Computed values

## Y2Co2RhGe [C2/m]
PBEsol results
remark: without LO-TO splitting
highest phonon wavenumber at q = 0 (without LO–TO splitting): 292 1/cm

## CdHgZn4S4Se2 [Cm]
DSH results
calculated E_gap: 2.3 eV